Simulation summary

compound & space group & functional & remark & formation energy [eV per atom] \\
\hline
Ag$_{3}$Zr & P4/nmm & PET-MAD-S 1.6 (machine-learned potential) & - & 0.0 \\
VTl$_{2}$SCl$_{5}$ & I4mm & BLYP & - & -1.2 \\
BaSrAu3Ge4As & Pmm2 & r2SCAN+SOC & - & -0.5 \\
BiIn$_{2}$Te & P4/mmm & GAM & - & 0.1 \\
Cd$_{6}$SSe$_{2}$Te$_{3}$ & C2/m & PBEsol & - & -0.3 \\
Fe$_{4}$CrV & F$\bar{4}$3m & optB88-vdW & doubtful: it includes the strain energy of another functional's geometry & 0.1 \\
UY$_{6}$O$_{12}$ & R$\bar{3}$ & MACE-MPA-0+D3(BJ) (machine-learned potential) & - & -3.8 \\
TaSn$_{2}$MnO$_{8}$ & Imm2 & r2SCAN & - & -2.2 \\